Computed values

Q: What does ωB97M-V//ωB97X-D3(BJ) give for gaseous RhCp(C2H4) (name: (cyclopentadienyl)(ethylene)rhodium)?
A: The Rh 4d share of the extra electron's orbital in the relaxed anion is 57 %, the C 2p share of the extra electron's orbital in the relaxed anion is 33 %, the Rh 5s share of the extra electron's orbital in the relaxed anion is 5 % and the root-mean-square radius of the extra electron's orbital in the relaxed anion is 1.8 Å.

Q: What does ωB97M-V//ωB97X-D3(BJ) give for gaseous RhH(PF3)2 (name: hydridobis(trifluorophosphine)rhodium)?
A: The Rh 4d share of the extra electron's orbital in the relaxed anion is 33 %, the H 1s share of the extra electron's orbital in the relaxed anion is 24 %, the P 3p share of the extra electron's orbital in the relaxed anion is 22 %, the F 2p share of the extra electron's orbital in the relaxed anion is 5 %, the share of the extra electron's orbital in the relaxed anion that lies outside the free atoms' occupied shells is 11 % and the root-mean-square radius of the extra electron's orbital in the relaxed anion is 2.0 Å.

Q: What does ωB97M-V//ωB97X-D3(BJ) give for gaseous RhMeF2 (name: difluoro(methyl)rhodium)?
A: The Rh 4d share of the extra electron's orbital in the relaxed anion is 79 %, the F 2p share of the extra electron's orbital in the relaxed anion is 10 %, the Rh 5s share of the extra electron's orbital in the relaxed anion is 6 % and the root-mean-square radius of the extra electron's orbital in the relaxed anion is 1.2 Å.

Q: What does ωB97M-V//ωB97X-D3(BJ) give for gaseous RhOCl2 (name: dichlorooxorhodium)?
A: The Rh 4d share of the extra electron's orbital in the relaxed anion is 48 %, the Cl 3p share of the extra electron's orbital in the relaxed anion is 27 %, the O 2p share of the extra electron's orbital in the relaxed anion is 23 % and the root-mean-square radius of the extra electron's orbital in the relaxed anion is 1.7 Å.

Task: estimate the ωB97M-V//ωB97X-D3(BJ) result for gaseous Rh(O)H (name: hydridooxorhodium) (remark: a ground state's spin is unsure).
Answer: Rh 4d share of the extra electron's orbital in the relaxed anion 41 %, Rh 5s share of the extra electron's orbital in the relaxed anion 32 %, O 2p share of the extra electron's orbital in the relaxed anion 23 % and root-mean-square radius of the extra electron's orbital in the relaxed anion 1.6 Å